{"compound": "Cu2S2TeZr", "space_group": "C2/m, No. 12", "method": "PBEsol", "formation energy referenced to the C2/m phases of Cu2ZrTe3 and Cu2ZrS3 [meV/atom]": 30.94}